Calculated properties

Mg9SiSb2N2 (space group No. 164)
functional: r2SCAN+rVV10
net magnetic moment μ: 0.0 Bohr magnetons per atom

Si2O3NH (space group I212121)
functional: r2SCAN+rVV10
net magnetic moment μ: 0.0 Bohr magnetons per atom

Fe2Bi2O5 (space group No. 46)
functional: r2SCAN+U+rVV10
net magnetic moment μ: 0.0 Bohr magnetons per atom

Rh5CoMg2B2 (space group No. 127)
functional: DFT (r2SCAN)
net magnetic moment μ: 0.3 Bohr magnetons per atom

AlAgCrWVTa (space group No. 129)
functional: DFT (r2SCAN)
remark: the magnetic order is undecided
net magnetic moment μ: 0.0 Bohr magnetons per atom

CaCu2O3 (space group Pmmn)
functional: r2SCAN+U
net magnetic moment μ: 0.0 Bohr magnetons per atom

Hf2BaO5 (space group No. 12)
functional: DFT (r2SCAN)
net magnetic moment μ: 0.0 Bohr magnetons per atom

TaFe3Se5 (space group No. 12)
functional: r2SCAN+rVV10
net magnetic moment μ: 0.0 Bohr magnetons per atom

Pt5Fe3 (space group No. 72)
functional: DFT (r2SCAN)
net magnetic moment μ: 1.5 Bohr magnetons per atom

Ga2YLaO6 (space group No. 70)
functional: DFT (r2SCAN)
net magnetic moment μ: 0.0 Bohr magnetons per atom

Mn5Al2Si3 (space group P4/m)
functional: DFT (r2SCAN)
net magnetic moment μ: 0.0 Bohr magnetons per atom

W3O5 (space group P-1)
functional: DFT (r2SCAN)
net magnetic moment μ: 0.0 Bohr magnetons per atom

TiYN2 (space group No. 194)
functional: DFT (r2SCAN)
net magnetic moment μ: 0.0 Bohr magnetons per atom

Mn2O3(OH) (space group Pm)
functional: r2SCAN+U
net magnetic moment μ: 0.0 Bohr magnetons per atom

Mg5Se3 (space group R-3m)
functional: r2SCAN+rVV10
net magnetic moment μ: 0.0 Bohr magnetons per atom

HfAl3Si (space group Cm)
functional: DFT (r2SCAN)
net magnetic moment μ: 0.0 Bohr magnetons per atom

Cs3SiH3I2 (space group No. 156)
functional: DFT (r2SCAN)
net magnetic moment μ: 0.0 Bohr magnetons per atom

Sc6MnNi (space group P-4)
functional: DFT (r2SCAN)
net magnetic moment μ: 0.0 Bohr magnetons per atom

SrYSnSb3 (space group R-3m)
functional: DFT (r2SCAN)
net magnetic moment μ: 0.0 Bohr magnetons per atom

OsTc5Re3Ge (space group No. 38)
functional: DFT (r2SCAN)
net magnetic moment μ: 0.0 Bohr magnetons per atom

W2Mo2CH2 (space group No. 55)
functional: DFT (r2SCAN)
net magnetic moment μ: 0.0 Bohr magnetons per atom

FeLu4SbO10 (space group No. 14)
functional: r2SCAN+U
net magnetic moment μ: 0.0 Bohr magnetons per atom

IrLaS3 (space group No. 62)
functional: r2SCAN+rVV10
net magnetic moment μ: 0.0 Bohr magnetons per atom

FeCuSn (space group F-43m)
functional: DFT (r2SCAN)
net magnetic moment μ: 0.0 Bohr magnetons per atom

tin selenide (SnSe) (space group No. 164)
functional: vdW-DF3-opt2
net magnetic moment μ: 0.0 Bohr magnetons per atom

AlSi5B23 (space group Cm)
functional: r2SCAN+rVV10
net magnetic moment μ: 0.0 Bohr magnetons per atom

Al4GaFe5 (space group No. 123)
functional: DFT (r2SCAN)
net magnetic moment μ: 0.0 Bohr magnetons per atom

Cu3NbO4 (space group I-42m)
functional: DFT (r2SCAN)
net magnetic moment μ: 0.0 Bohr magnetons per atom

ZnNi2GeO5 (space group P63/mmc)
functional: r2SCAN+U
net magnetic moment μ: 0.0 Bohr magnetons per atom

AgMoPO4F2 (space group No. 14)
functional: r2SCAN+rVV10
remark: the magnetic order is undecided
net magnetic moment μ: 0.0 Bohr magnetons per atom

OsPdS3 (space group No. 29)
functional: r2SCAN+rVV10
net magnetic moment μ: 0.0 Bohr magnetons per atom

Mn2HfC2 (space group No. 194)
functional: DFT (r2SCAN)
net magnetic moment μ: 0.9 Bohr magnetons per atom